{"compound": "amorphous HfO2 with 6.7 OH per nm²", "system": "band of the O-H stretch of hydrogen-bonded OH bonded to two Hf (the higher in wavenumber of 2 such; one mode per cell) at the reacting site after the step O-HfCl3* + H2O → O-HfCl2(OH)* + HCl (earlier: HfCl4 binds at O-H and loses Cl as HCl), 1.2 nm² cell", "method": "r²SCAN+rVV10", "remark": "such values missed their lab check in r2SCAN+rVV10; one small patch, and a learned potential made the glass; the product may have lower forms; rough for a hydrogen-bonded group", "anharmonic wavenumber (Morse estimate) [cm-1]": 3392}